First-principles data

With r²SCAN, we obtain for monoclinic rubidium lanthanum tungstate (C2/m) (at T = 300 K) a cutoff frequency for 50% of the phonon heat transport of 45 1/cm and a cutoff frequency for 90% of the phonon heat transport of 150 1/cm.

With r²SCAN, we obtain for zircon-type terbium vanadate (at T = 600 K) an intragranular κ$_{lat}$ along the a axis (grain size 100 nm) of 3.1 W/mK, a lattice thermal conductivity κ$_{L}$ of an individual 100 nm crystallite along the b axis of 3.1 W/mK and a lattice contribution to the thermal conductivity along c within one grain of size 100 nm of 4.1 W/mK.